reaction SiCl₂(g) → SiCl(g) + Cl(g) by ωB97M-V//ωB97X-D3(BJ) (remark: not checked against measurements) → BDE(0 K) 4.54 eV
the gas-phase dissociation Rh(hfac)(CO) → Rh(hfac) + CO, hfac: hexafluoroacetylacetonato by r2SCAN-D4//ωB97X-D3(BJ) (remark: not checked against measurements; a ground state's spin is unsure) → BDE(0 K) 2.56 eV